Computed values

r²SCAN+D3(BJ) gives TaSe2 [R-3m] a DOS within ~0.2 eV of EF of 0.530 states/eV per atom and an average Fermi velocity of 5.054 10⁵ m/s.
r²SCAN+D3(BJ) predicts that Pt2SSe5Sn [Cm] has an enthalpy of formation of -0.5 eV atom⁻¹.
r²SCAN+rVV10 gives AsNiPZr2 [P6_3/mmc] a V/N of 17 Å^3/atom.
MS1 predicts that Fr4IrO4 [C2/m] (remark: not the ground state) has a maximum local spin moment of 1.602 μB.